Crystal; Symmetry; Case; Functional; Result
Mg2BeTeSe2; #44; -; r²SCAN+rVV10; calculated Eg 3.0 eV
LiScMg2Sn2; #115; temperature: 300, grain: 50; Boltzmann equation in PET-MAD, on a structure that the potential relaxed and DFT didn't; "ratio of coherences' conductivity κC to total lattice thermal conductivity at 300 K (Boltzmann equation, machine-learned force field) 1.30 %; four-phonon scattering rate normalized to the total rate for heat-carrying phonons at 300 K (BTE with MLP force constants) 5.9 %; MLIP-BTE mean free path Λ50 at 50% thermal conductivity accumulation at 300 K 93.2 nm; lattice contribution to the a-axis thermal conductivity at 300 K (MLFF + BTE) 6.28 W m⁻¹ K⁻¹; bb component of the lattice thermal conductivity tensor at 300 K (BTE with MLIP force constants) 6.28 W m⁻¹ K⁻¹; lattice thermal conductivity along the c axis at 300 K (BTE, MLIP) 6.08 W m⁻¹ K⁻¹"